{"formula": "Ti2RuAl3", "sg": "I-4m2", "case": "Ge-on-Al substitution (next to 6 Al and 6 Ti), 8.33% Ge", "xc": "MS2", "density of states within about 0.4 eV of the Fermi level [states/eV per atom]": 0.501}
{"formula": "SnSi2", "sg": "C2/m", "xc": "LDA", "density of states within about 0.4 eV of the Fermi level [states/eV per atom]": 0.145}
{"formula": "ZnSnAs2", "sg": "R3m", "case": "Te substituting for As (next to 1 Sn and 3 Zn), 1 in 14", "xc": "r²SCAN", "density of states within about 0.4 eV of the Fermi level [states/eV per atom]": 0.136}
{"formula": "In4AlP3As2", "sg": "Cm", "case": "(010) surface, 6.2 Å film", "xc": "PBEsol", "surface energy [J/m2]": 0.7}
{"formula": "w-BN", "sg": "P63mc", "case": "neutral H at an interstitial site, 36-atom cell", "xc": "HSE06", "calculated widest gap near the Fermi level [eV]": 3.088, "calculated gap between filled and empty levels [eV]": 2.634, "net spin moment of the cell [μB]": 1, "largest spin moment on one atom [μB]": 0.359, "experimental value": "undoped BN (phase not stated): band gap = 6.4 eV (300 K, indirect)"}
{"formula": "KCl", "case": "film, in (110) orientation,, about 9 Å thick, with Rb for the outermost K", "xc": "PBEsol", "ionization potential [eV]": 5.6}
{"formula": "BaSrTi2O6", "sg": "Fm-3m", "xc": "PET-MAD-S 1.6 (machine-learned potential)", "bulk modulus [GPa]": 171}
{"formula": "HfTaN2", "sg": "P-6m2", "case": "P-on-N substitution, 1 in 18", "xc": "PBE", "remark": "doubtful: it includes the strain energy of another functional's geometry", "substitution energy [eV]": 3.8}
{"formula": "CaCu5-type YCo5", "case": "Zn-on-Co substitution (6-fold site), 10% Zn", "xc": "PBE", "density of states within about 0.4 eV of the Fermi level [states/eV per atom]": 1.283, "spin polarisation near the Fermi level [%]": -59.87, "net spin moment of the cell [μB]": 11.56, "largest spin moment on one atom [μB]": 1.487}
{"formula": "CoSO", "sg": "P3m1", "case": "free-standing 2D crystal, 1 layer", "xc": "LDA", "remark": "doubtful: it includes the strain energy of another functional's geometry", "formation energy [eV/atom]": -0.6}
{"formula": "In2Al3P5", "sg": "Cm", "case": "neutral Al-on-In antisite defect (site 1 of 2), 30-atom cell", "xc": "PBEsol", "mean outward shift of the defect site's first shell of neighbours [Å]": -0.135, "largest shift of a host atom [Å]": 0.148}
{"formula": "SnGeO4", "sg": "Cmmm", "case": "(010) surface, 10.0 Å film", "xc": "PBE+D3", "ionization potential [eV]": 7.2}
{"formula": "Sc3Al2N5", "sg": "C2/m", "case": "(100) surface, 4.4 Å film", "xc": "PBE", "remark": "doubtful: it includes the strain energy of another functional's geometry", "surface energy [J/m2]": 3.4}
{"formula": "Sb2S3", "sg": "Pnma", "case": "free-standing 2D crystal, 1 layer", "xc": "PBE+D3(BJ)", "ionization potential [eV]": 5.4}
{"formula": "Bi2Sb2Te5Se", "sg": "Cm", "xc": "PBE", "lattice constant a [Å]": 21.38, "lattice constant b [Å]": 4.347, "lattice constant c [Å]": 7.527, "density [g/cm³]": 6.590, "mean distance to the nearest neighbour [Å]": 3.023, "β of the conventional cell [°]": 96.89}
{"formula": "SnGeSiN4", "sg": "P21/m", "case": "(010) surface, 6.2 Å film", "xc": "PBE", "ionization potential [eV]": 5.7}
{"formula": "Li4Ta3NbO12", "sg": "R3", "xc": "PBEsol", "density [g/cm³]": 6.769, "mean distance to the nearest neighbour [Å]": 1.937, "lattice constant a [Å]": 5.136, "lattice constant c [Å]": 27.55, "mean distance from Ta to its 6 nearest neighbours [Å]": 1.991, "mean distance from Nb to its 6 nearest neighbours [Å]": 1.990}
{"formula": "HgZnSeTe", "sg": "P3m1", "case": "(11-20) surface, 8.5 Å film", "xc": "r2SCAN+D4", "electron affinity [eV]": 4.0}
{"formula": "corundum-type In2O3", "case": "(0001) surface, 4.9 Å film", "xc": "SevenNet-0 (machine-learned potential)", "surface energy [J/m2]": 1.0}
{"formula": "Sn2Ge6S3Se5", "sg": "Pm", "xc": "HSE06@PBE", "calculated band gap [eV]": 1.2}
{"formula": "InTe", "sg": "P63/mmc", "case": "As substituting for Te, 1 in 16", "xc": "PBE+D3(BJ)", "remark": "doubtful", "substitution energy [eV]": 0.8}
{"formula": "WCoCuAl", "sg": "P4mm", "case": "(110) surface, 5.9 Å film", "xc": "r2SCAN+rVV10", "remark": "doubtful: it includes the strain energy of another functional's geometry", "surface energy [J/m2]": 2.6}
{"formula": "SnWS4", "case": "free-standing 2D crystal", "xc": "HSE06", "calculated band gap [eV]": 0.0}
{"formula": "TiNbSiGe", "sg": "Cm", "case": "neutral Ge vacancy, 32-atom cell", "xc": "r²SCAN", "density of states within about 0.4 eV of the Fermi level [states/eV per atom]": 0.524}